Relaxed structures from a DFT study of interstitial Pt in Zn4SeS3 (P-43m)

They can include metastable forms and reference structures, such as a clean host or a free molecule. Learned potentials proposed many of the starting structures, and made any amorphous part.

A periodic cell (PtS18Se6Zn24, charge +1, atomic moments summing to 0.8 μB), relaxed in r2SCAN:
49
Lattice="-5.4591 -5.4591 5.4591 -5.4591 5.4591 5.4591 -5.4591 0 -10.9182" pbc="T T T"
Zn -6.82 -1.278 -9.423
S -8.219 0.05 -8.134
Zn -9.474 -1.468 -6.877
Zn -6.866 1.429 -6.823
S -8.167 -2.754 -5.471
Se -5.489 -0.015 -5.469
S -8.217 2.753 -5.469
Se -10.863 -0.133 -5.403
Zn -9.515 -4.024 -4.052
Zn -6.897 -1.39 -4.077
Zn -9.543 1.446 -4.083
Zn -12.344 -1.464 -4.018
S -5.489 -2.731 -2.76
S -8.242 0 -2.771
S -13.588 0.05 -2.754
S -2.794 0.131 -2.784
S -5.566 2.696 -2.76
S -10.939 -2.753 -2.714
S -10.924 2.751 -2.748
Zn -6.893 -4.071 -1.462
Zn -4.146 -1.323 -1.513
Zn -9.56 -1.38 -1.439
Zn -14.884 -1.279 -1.368
Zn -12.278 1.419 -1.402
Zn -6.948 1.382 -1.436
Zn -9.54 4.075 -1.415
S -8.23 -2.762 -0.093
Se -10.929 -0.007 -0.014
Se -5.528 -0.008 -0.027
S -8.225 2.73 -0.02
Zn -9.607 -3.987 1.327
Zn -6.862 -1.538 1.302
Zn -4.031 1.305 1.319
Zn -6.982 4.144 1.324
Zn -12.355 -1.371 1.38
Zn -9.55 1.417 1.378
S -8.354 -0.253 2.567
S -5.241 2.927 2.561
S -5.459 -2.746 2.715
S -13.677 -0.006 2.707
Pt -7.082 3.059 3.836
Zn -6.932 0.678 3.979
Zn -6.871 -4.028 4.05
Zn -9.626 -1.533 4.054
Se -10.945 -0.009 5.403
Se -5.459 -5.401 5.459
S -8.207 -2.74 5.454
S -8.349 2.924 5.684
Zn -9.591 1.299 6.892
